Crystal; Space group; Case; Functional; Remark; ΔEf [eV]
orthorhombic B6Fe2U; Immm; neutral vacant Fe site, 27-atom cell, from the pure elements; DFT (PBEsol); -; 2.64
V7Ir; I4/mmm; neutral Ir-on-V antisite (site 1 of 3), 32-atom cell, V-rich; PET-OMat-S (machine-learned potential); -; 1.31
trigonal C2HfSi; P3m1; neutral Si on the Hf site (site 3 of 4), 48-atom cell, from the pure elements; PET-OMAD-S+D3(BJ) (machine-learned potential); -; -0.06
hexagonal Co3IrNb2; P63/mmc; neutral vacant Co site, 36-atom cell, from the pure elements; DFT (PBEsol); -; 2.19
AlB4P3As2; R3m; neutral Al vacancy, 70-atom cell, from the pure elements; MS0; doubtful: it includes the strain energy of another functional's geometry; 1.01
tetragonal Al3N8Sc5; P4mm; neutral Al on the Sc site (site 1 of 4), 32-atom cell, from the pure elements; DFT (PBEsol); -; 1.98
orthorhombic In4NP3; Pmm2; neutral vacant N site, 32-atom cell, from the pure elements; DFT (r2SCAN); -; 0.99
AlPSiS; -; neutral Si-on-Al antisite in a sheet, 48-atom cell, from the pure elements; PET-OMat-S (machine-learned potential); -; 1.83
tetragonal GeSiTi2V2; P4mm; neutral vacant Ge site, 24-atom cell, from the pure elements; MACE-MPA-0 (machine-learned potential); -; 3.76
MgCdSeTe; Cc; neutral Cd vacancy, 32-atom cell, from the pure elements; hybrid DFT (HSE06); -; 3.14
orthorhombic BaO3Ti; -; neutral vacant O site (next to 2 Ti), 30-atom cell, from the pure elements; DFT (PBEsol); -; 5.51
tetragonal MnPt2Zr; P4/mmm; neutral vacant Zr site, 32-atom cell, from the pure elements; SevenNet-0 (machine-learned potential); -; 2.87
AgCu2; I4/mmm; neutral Ag-on-Cu antisite, 27-atom cell, Cu-rich; DFT (r2SCAN); -; -0.13
rhombohedral Al8Hf3Nb; R3m; neutral vacant Al site (site 2 of 4), 48-atom cell, from the pure elements; hybrid DFT (HSE06); doubtful: it includes the strain energy of another functional's geometry; 0.85
trigonal Cd5Se6Zn; P3m1; neutral vacant Se site (site 1 of 6), 36-atom cell, from the pure elements; DFT (PBEsol); -; 2.61
orthorhombic Ca7In3O2; Cmmm; neutral vacant O site, 24-atom cell, from the pure elements; DFT (PBEsol); doubtful: it relaxed to a cell whose proportions differ from the given one's by over 8%; 6.59
tetragonal BiMg3Pt12; P4/mmm; neutral vacant Pt site (site 1 of 5), 32-atom cell, from the pure elements; DFT (r2SCAN); -; 2.05
monoclinic Pb5SeSn3Te7; Cm; neutral vacant Pb site (site 2 of 5), 48-atom cell, from the pure elements; r2SCAN-L; doubtful: it includes the strain energy of another functional's geometry; 1.52
Y4ZnSe3; I4/mmm; neutral Zn vacancy, 32-atom cell, from the pure elements; DFT (r2SCAN); -; 1.29
CaLa3Pt2; Pmc21; neutral La-on-Ca antisite, 24-atom cell, from the pure elements; rMS-RPBEl; doubtful: it includes the strain energy of another functional's geometry; -0.27
monoclinic C2HfSi2Ti3; Pm; neutral vacant Si site (10-fold site), 32-atom cell, from the pure elements; r2SCAN+SOC; doubtful: it includes the strain energy of another functional's geometry; 0.89
trigonal BaSi2; -; neutral H interstitial, 27-atom cell, Ba-rich; DFT (PBEsol); -; -0.15
monoclinic C3Si2Ti; Cm; neutral vacant C site (site 4 of 6), 48-atom cell, from the pure elements; DFT (LDA); doubtful: it includes the strain energy of another functional's geometry; 2.77
rhombohedral Mo7Nb; R-3m; neutral vacant Mo site (site 3 of 3), 32-atom cell, Mo-rich; hybrid DFT (HSE06); doubtful: it includes the strain energy of another functional's geometry; 4.21
monoclinic CdMgSSe; Cm; neutral vacant Mg site (next to 3 S and 1 Se), 36-atom cell, from the pure elements; PET-OMat-S (machine-learned potential); -; 5.23
W2Ir9Pt; P4/mmm; neutral Ir vacancy (site 4 of 4), 48-atom cell, from the pure elements; hybrid DFT (HSE06); doubtful: it includes the strain energy of another functional's geometry; 2.82
Hf3Ti3Ge2Si; P31m; neutral Ge-on-Ti antisite, 27-atom cell, from the pure elements; DFT (r2SCAN); -; 1.48
trigonal Al8YZr3; P3m1; neutral Zr on the Al site (site 1 of 4), 36-atom cell, from the pure elements; hybrid DFT (HSE06); doubtful: it includes the strain energy of another functional's geometry; 1.04
tetragonal Ca2Cu4Ga3Zn; P-4m2; neutral Cu on the Ga site (5-fold site), 30-atom cell, from the pure elements; hybrid DFT (HSE06); doubtful: it includes the strain energy of another functional's geometry; 0.84
UPtAl; P-62m; neutral U-on-Pt antisite (next to 3 Al and 6 U), 27-atom cell, from the pure elements; hybrid DFT (HSE06); doubtful: it includes the strain energy of another functional's geometry; 4.53
FeNi6Zn; P4/mmm; neutral Ni vacancy (next to 2 Fe, 8 Ni and 2 Zn), 32-atom cell, from the pure elements; DFT (PBEsol); -; 1.78
tetragonal AgRuScZr; P4mm; neutral Sc on the Zr site, 32-atom cell, from the pure elements; DFT (r2SCAN); -; -0.46